We ran r²SCAN on ordered BeGe0.5Si0.5N2 in I-42m and found that its compression modulus is 230 GPa.
When Ge10 Si9 W10 in P-4 is calculated with r²SCAN, the compression modulus is 192 GPa.
We ran r²SCAN on Ga3 Nb1 O14 Ra3 Si2 in P321 and found that its compression modulus is 98 GPa.
We ran r²SCAN on Si1 Ta3 in I-4 and found that its compression modulus is 220 GPa.
When Au4 Ti5 in I4/mmm is calculated with r²SCAN, the compression modulus is 144 GPa.
We ran r²SCAN on Co2Ni3Be4Si2 in Immm and found that its compression modulus is 176 GPa.
We ran r²SCAN on SrCa2SnTe4 in I4/mmm and found that its compression modulus is 39 GPa.
When Cu2 Pd1 Zn1 in P4/mmm is calculated with r²SCAN, the compression modulus is 160 GPa.
We ran r2SCAN+U+rVV10 on Cu(O2)2 in Pnnm and found that its compression modulus is 100 GPa.
When Ni4 P1 Si7 in P-43m is calculated with r²SCAN, the compression modulus is 160 GPa.
We ran r²SCAN on N1 Te1 U1 in P4/nmm and found that its compression modulus is 40 GPa.
We ran r²SCAN on LiAg2GaAl2O6 in R-3m and found that its compression modulus is 160 GPa.
We ran r2SCAN+rVV10 on Se9 V2 in C2/c and found that its compression modulus is 20 GPa.
We ran r²SCAN on Li4GaAl3O8 in C2 and found that its compression modulus is 99 GPa.
We ran r²SCAN on Cu1 Ni3 Si8 in Pm-3m and found that its compression modulus is 151 GPa.
When K1 Pt2 Sn1 in Pmmn is calculated with r²SCAN, the compression modulus is 35 GPa.
We ran r2SCAN+rVV10 on CsPtGa4Ge2 in P4/mmm and found that its compression modulus is 40 GPa.
When N12 Zr11 in R-3m is calculated with r²SCAN, the compression modulus is 230 GPa.
When Cu3Pt2RhTe6 in P-31m is calculated with r2SCAN+D4, the compression modulus is 78 GPa.
We ran r2SCAN+rVV10 on F1 Hf2 Mg1 N3 in R-3m and found that its compression modulus is 164 GPa.
We ran r²SCAN on Mo1 N8 Ta7 in P-6 and found that its compression modulus is 322 GPa.
When Bi1 In1 Pb1 Sn6 Te9 in P3 is calculated with r²SCAN, the compression modulus is 29 GPa.
We ran r2SCAN+rVV10 on α-yttrium disilicate and found that its compression modulus is 143 GPa. As measured, Y2Si2O7 (γ, P21/c) has a bulk modulus of 112 GPa (ceramic).
We ran r2SCAN+rVV10 on Rb3 S32 Ta3 W13 in P-6m2 and found that its compression modulus is 39 GPa.